First-principles data

Q: What does r2SCAN+D3(BJ) give for In2La2SeS5 in Cm, #8?
A: The formation energy is -1.5 eV/atom.

Q: What does PBEsol give for IrPdSi2 in P4mm, #99?
A: The formation energy is -0.6 eV/atom.

Q: What does BLYP give for MnV in Imma, #74 (remark: doubtful: it includes the strain energy of another functional's geometry)?
A: The formation energy is -0.2 eV/atom.

Task: estimate the PBEsol result for Fe2CoMo in P4/mmm, #123.
Answer: formation energy 0.0 eV/atom

Q: What does r2SCAN give for Pd2CuSn in Pmmm?
A: The formation energy is -0.3 eV/atom.

Task: estimate the SevenNet-l3i5 (machine-learned potential) result for SnSeS in P4/mbm, #127.
Answer: formation energy -0.2 eV/atom

Q: What does PBEsol give for PdNb in P4/mmm, #123?
A: The formation energy is -0.3 eV/atom.

Q: What does WC give for TiNbAl6 in C2/m (remark: doubtful: it includes the strain energy of another functional's geometry)?
A: The formation energy is -0.4 eV/atom.

Q: What does PBEsol give for Cd4AgAl3 in P4/mmm?
A: The formation energy is 0.1 eV/atom.

Task: estimate the PBEsol result for Co4CdIn3 in P4/mmm.
Answer: formation energy 0.2 eV/atom

Task: estimate the PET-OMat-S (machine-learned potential) result for ZnNi2Co in P4/mmm, #123.
Answer: formation energy 0.0 eV/atom

Task: estimate the PBEsol result for AgCo3Rh in R3m, #160.
Answer: formation energy 0.2 eV/atom